{"formula": "cubic Al₄Ir₄Ca₃", "sg": "I4̄3m", "xc": "phonons alone in r2SCAN, at 300 K", "r2SCAN electron mean free path at room temperature [nm]": 7.2}
{"formula": "IrSbTe", "sg": "P213", "xc": "HSE06 hybrid DFT", "calculated Eg^dir [eV]": 1.61, "calculated Eg (with SOC) [eV]": 1.19}
{"formula": "tetragonal Bi₂Ti₂KH", "sg": "P4/mmm", "xc": "DFT (PBEsol)", "electrical resistivity of a square nanowire 8 nm wide at room temperature [μΩ·cm]": 28.5}
{"formula": "triclinic ZnSO₂", "sg": "P1̄", "xc": "PET-MAD, quasi-harmonic to first order (on a structure that the potential relaxed and DFT didn't)", "mean linear thermal expansivity at room temperature calculated with a machine-learned force field (MLFF) [ppm/°C]": 6.6, "mean linear thermal expansion coefficient from 300 to 1000 K predicted by a machine-learning potential [ppm/°C]": 7.9, "Grüneisen parameter γ at room temperature (MLIP)": 0.38}
{"formula": "tistarite (dititanium trioxide)", "xc": "r2SCAN+rVV10", "localised surface plasmon Q factor (−ε1/ε2) for 633 nm light": 0.51, "reflectance at 633 nm [%]": 57, "difference in reflectivity between polarization directions at a wavelength of 633 nm [points]": 1, "T_vis (daylight, 10 nm thick film) [%]": 53}
{"formula": "cubic TcTaSr₂O₆", "sg": "Fm3̄m", "case": "wavelength: 633, thickness: 10", "xc": "DFT (PBEsol)", "minimum plasma energy over polarizations [eV]": 3.13, "spectral width of the transparent region above the lowest plasmon frequency [eV]": 1.06, "reflectance at 633 nm [%]": 17, "localised surface plasmon Q factor (−ε1/ε2) for 633 nm light": 0.00, "lightness in CIE L*a*b* colour space": 57, "colour coordinate a*": -8}
{"formula": "monoclinic OsP₂O", "sg": "P2₁/m", "xc": "r2SCAN meta-GGA", "volume [Å^3/atom]": 14.6}
{"formula": "monoclinic InHgY₃Cl₁₂", "sg": "C2/m", "xc": "HSE06 hybrid DFT", "calculated Eg^dir [eV]": 1.03}
{"formula": "tetragonal AuPH₂", "sg": "P4₂22", "xc": "r2SCAN+rVV10", "calculated band-gap energy [eV]": 0.91}
{"formula": "SrCuSi", "sg": "P-6m2", "xc": "DFT (PBEsol)", "net magnetization [μ_B/atom]": 0.00}
{"formula": "Li3BiTe3", "sg": "R3c", "xc": "r2SCAN+rVV10", "formation energy [eV atom⁻¹]": -0.77}
{"formula": "cubic BiTl₂K", "sg": "Fm3̄m", "xc": "r2SCAN+rVV10, for the best-conducting or the mean polarisation", "remark": "above a zero of ε1 at 0.43 eV that is too damped to count", "lowest plasmon energy for the electric field along the most conductive direction or averaged over directions [eV]": 10.85}
{"formula": "rhombohedral TaNa₃SeS₃", "sg": "R3m", "xc": "r2SCAN meta-GGA", "volume [Å^3/atom]": 23.8}
{"formula": "rhombohedral Sn₃PO₄F₃", "sg": "R3", "xc": "r2SCAN meta-GGA", "low-frequency dielectric constant": 15.9}
{"formula": "NiAs-type rhodium monotelluride", "case": "wavelength: 633, thickness: 10", "xc": "DFT (PBEsol)", "minimum plasma energy over polarizations [eV]": 5.49}
{"formula": "Hf2Re3Co", "sg": "R-3m", "xc": "r2SCAN meta-GGA", "D_calc [g/cc]": 16.53, "cohesive energy per atom [eV atom⁻¹]": 7.06, "D(EF) [per eV per atom]": 0.692}